Computed values

formula; space group; case; theory; remark; result
Be-Ge codoped zincblende AlN with 12.5% and 12.5% of the cations replaced, respectively; -; fully relaxed, single Al36Be6Ge6N48 SQS; HSE06 on r2SCAN+rVV10 geometries; this method missed its lab check; computed E_g (counting any defect levels) 3.97 eV
(0001)-oriented α-Al2O3 with a hydroxylated surface (15.3 bridging OH sites/nm²); -; band of the antisymmetric deformation of CH3 bonded to C (2 modes per cell) at the reacting site after the step O-SiMe3* + ZnEt2 → O-ZnEt* + SiMe3Et (earlier: SiMe3(NMe2) binds at O-H and loses NMe2 as HNMe2), in-plane cell area of 1.4 nm²; GGA-PBEsol; "not checked against measurements; another conformer than in r2SCAN+rVV10; the product may have lower forms"; IR band intensity per simulation cell (electric field along the surface normal) 1.6 km/mol
single Al-for-Ta substitution 0.9 Å deep in the N-terminated ε-TaN(10-11) slab; -; -; RPBE on rescaled rev-vdW-DF2 geometries; the same calculation in rev-vdW-DF2 missed its lab check on pure metals; "ΔE_sub (Al from Al(s), Ta to Ta(s)) 0.85 eV; solute segregation energy (zero at the corresponding site 3.3 Å deep, negative where this site is more stable) -0.76 eV"
zircon (ZrSiO4); -; Si monovacancy (V_Si), charge 0, spin 1, about C1 symmetry, nucleus: O with 1 O at 1.20 Å and 2 Zr at 2.46 to 2.68 Å, 1.2 Å from the atom with the most spin; r2SCAN on HSE06 geometries; "a lower, rearranged state exists; the state is in doubt"; "¹⁷O quadrupole coupling constant -10.4 MHz; Voronoi spin population of the atom 0.795 electrons"
ordered Mg0.25Zn0.75Se; P-43m; Na on the Mg site (Na_Mg), chemically ordered alloy; HSE; "not converged with the cell's size; a lower state may be missing; a charge may not be stable; not checked against measurements"; photoluminescence linewidth at 300 K for recombination of a conduction-band electron with the defect in charge state 0 0.35 eV
Si–O scission (cluster: Si(CH3)2(OH)-OSiH3, model for: low-k SiCOH, etchant: aq. H3PO4 with H3O⁺); -; direct mechanism with no adduct intermediate, 3 additional explicit waters, preformed etchant complex at 1 mol/L; r2SCAN-D4/SMD//B3LYP-D4; this method missed its lab check; "ΔG of the reactant complex vs. separated reactants (25 °C) 17.2 kJ mol⁻¹; ΔG‡ relative to separated reactants (Si-O forming, Si-O breaking, 2 H transfers, 25 °C) 85.5 kJ mol⁻¹; product-complex free energy at 25 °C, referenced to the free reactants 24.2 kJ mol⁻¹"
diamond cubic Si; Fd-3m; C on Si's site next to Te on Si's site, charge +1, spin 1/2, about C3v symmetry, nucleus: C with 3 Si at 1.92 Å, part of the defect and with the most spin; r2SCAN on HSE06 geometries; sensitive to the k-mesh; Voronoi spin population of the atom 0.579 electrons
cubic Sc2O3; Ia-3; Mg on Sc's site next to Mg on Sc's site, in its lowest form at each charge; DD-r2SCAN; "the pair may not be bound; not checked against measurements"; "trace of the relaxation volume tensor for q = -2, E_F at the VBM -1.0 Å3; relaxation volume for q = -2, E_F at the CBM -3.6 Å3; lower bound over defect orientations of the formation energy change per unit tensile biaxial strain in the (001) plane, charge -2, Fermi level at VBM 9 meV/%; largest (most positive) strain derivative of the formation energy among defect orientations, (001) biaxial tension, charge state -2, Fermi level at the valence band maximum 17 meV/%; minimum ∂E_form/∂ε over orientations, uniaxial tension along [110] with lateral relaxation, charge state -2, Fermi level at E_v -3 meV/%; formation energy change per unit tensile strain under [110] uniaxial stress, highest value over orientations, q = -2, E_F at the valence band maximum 15 meV/%"
amorphous HfO2 on amorphous In2O3; -; "In atom (bonded to 5 O at 2.08 to 2.18 Å; 2.5 Å from the defect's centre; 1.3 Å into the amorphous In2O3 from the interface) at an O vacancy with 2 N in place of 2 O beside it (charge +6; 1.3 Å into the amorphous In2O3 from the interface) in a stack"; HSE06 ΔSCF; "atoms' shifts narrowly missed their lab check; one small model of the interface; includes a wider rearrangement of the stack; an unsure alignment; atoms move off their sites"; defect-induced shift in the In 3d binding energy of the same atom 0.57 eV
(10-10) face of beta-Si3N4 carrying 4.5 NH2 sites and 4.5 NH sites per nm²; -; gain peak (mostly the bend of NH bonded to two Si) in the infrared difference spectrum (after less before, reacting groups only, field normal to the surface, 20 cm-1 line width) of the step N-H* + HfCl4 → N-HfCl3* + HCl, in-plane cell area of 1.3 nm²; r2SCAN+rVV10; "such values missed their lab check in r2SCAN+rVV10; the product may have lower forms"; ω_harm 1146 1/cm
rock-salt lead selenide; -; Pt on the Pb site (Pt_Pb), chemical potentials referenced to the elemental phases; rev-vdW-DF2 with HSE06 band edges; not checked against measurements; "formation energy ΔE_f with the Fermi level at the center of the bandgap 2.15 eV; equilibrium charge state for a mid-gap Fermi level 0.00 e"
4H-polytype SiC(11-20) otherwise covered by H; -; "reaction N2(g) → N2* (addition to dangling bonds; one N atom bonds to each site) at two top atoms that face each other across a trough (bare Si and bare C), A = 1.07 nm² per surface cell"; HSE06-D3(BJ)//r2SCAN+rVV10; "not checked against measurements; one of the step's bonds has already formed"; adsorption energy prior to reaction, negative for binding -0.51 eV